Calculated properties

α-GaN, Mn dopant on a Ga site (Mn_Ga), charge -1, spin 5/2, about C3v symmetry, nucleus: Mn with 4 N at 2.07 to 2.08 Å, part of the defect and with the most spin by DFT-HSE06 (remark: transition-metal guests' couplings missed their lab check; the orbital term is left out, and may be large) → principal value of A(⁵⁵Mn) with the smallest absolute value -108 MHz, principal value of A(⁵⁵Mn) with the second-largest magnitude -108 MHz, ⁵⁵Mn hyperfine matrix eigenvalue with the largest absolute value -108 MHz, contact hyperfine coupling of manganese-55 arising from core spin polarization -224 MHz